DFT (r2SCAN) predicts that the (110) facet of Br6 Cs2 Ta1 (space group No. 225) (thickness t = 15.1 Å) has a density of states N(E) averaged over approximately E_F ± 0.2 eV of 1.264 states/eV per atom.

DFT (LDA) gives the (11-20) facet of Cu2 Ga2 Mg1 Sc1 (space group No. 164) (thickness t = 8.5 Å) a density of states N(E) averaged over approximately E_F ± 0.2 eV of 0.506 states/eV per atom.

hybrid DFT (HSE06) gives the (100) facet of Mo3 Ti1 (space group No. 65) (thickness t = 9.4 Å) a density of states N(E) averaged over approximately E_F ± 0.2 eV of 0.646 states/eV per atom.

DFT (LDA) gives the (101) surface of CaCu8As4 (space group I4/m) (7.1 Å film) a density of states N(E) averaged over approximately E_F ± 0.2 eV of 0.453 states/eV per atom.

DFT-PBEsol gives the (010) facet of Ge2 Hf2 Ni1 (space group No. 12) (thickness t = 7.8 Å) a density of states N(E) averaged over approximately E_F ± 0.2 eV of 0.780 states/eV per atom.

rev-vdW-DF2 predicts that Mo2 Re1 S4 Se2 (space group No. 8) has a density of states N(E) averaged over approximately E_F ± 0.2 eV of 0.588 states/eV per atom.

DFT (r2SCAN) predicts that the (110) surface of Co4Cu (space group I4/m) (11.7 Å film) has a density of states N(E) averaged over approximately E_F ± 0.2 eV of 0.779 states/eV per atom, a spin polarization ratio near the Fermi energy of -64.19 % and a max. atomic spin moment m_s of 2.140 Bohr magnetons.

DFT-PBEsol gives the (001) facet of Al1 Mo4 S8 (space group No. 119) (thickness t = 9.7 Å) a density of states N(E) averaged over approximately E_F ± 0.2 eV of 0.419 states/eV per atom, a spin polarization ratio near the Fermi energy of -0.60 % and a max. atomic spin moment m_s of 0.085 Bohr magnetons.

MS-B86bl predicts that a 2D form of C1 Nb1 Se2 Ta1 (space group No. 156) (1L) (remark: doubtful) has a density of states N(E) averaged over approximately E_F ± 0.2 eV of 0.223 states/eV per atom.

DFT (r2SCAN) gives Ba2 In1 Pt4 Sn1 (space group No. 164) (remark: doubtful) a density of states N(E) averaged over approximately E_F ± 0.2 eV of 0.422 states/eV per atom.

AM05 gives the (010) surface of Ni3Si4 (space group C2/m) (3.6 Å film) a density of states N(E) averaged over approximately E_F ± 0.2 eV of 0.424 states/eV per atom.

hybrid DFT (HSE06) gives the (110) facet of Ni2 Pd2 Zn3 (space group No. 166) (thickness t = 10.5 Å) a density of states N(E) averaged over approximately E_F ± 0.2 eV of 0.285 states/eV per atom.

r2SCAN+D3(BJ)-ATM gives Ir1 O3 (space group No. 167) a density of states N(E) averaged over approximately E_F ± 0.2 eV of 0.451 states/eV per atom.

DFT (r2SCAN) gives Al4 Mg1 Sr1 (space group No. 191) a density of states N(E) averaged over approximately E_F ± 0.2 eV of 0.473 states/eV per atom.

hybrid DFT (HSE06) predicts that a film with its surfaces parallel to the (001) planes of Au1 Cu8 Ni2 (approximately 11 Å thick, indexed in the ordered unit cell, with Pt on the outermost Cu sites) has a density of states N(E) averaged over approximately E_F ± 0.2 eV of 0.229 states/eV per atom.

DFT-PBEsol gives the (010) facet of Ag5 Pd1 (space group No. 65) (thickness t = 12.0 Å) a density of states N(E) averaged over approximately E_F ± 0.2 eV of 0.297 states/eV per atom.